Q: What does r²SCAN give for Cd8S3Se4Te (space group P4/mmm)?
A: The ΔHf is -0.61 eV atom⁻¹.

Q: What does HSE give for AgAuNiIn (space group P3m1)?
A: The bulk modulus K is 102 GPa.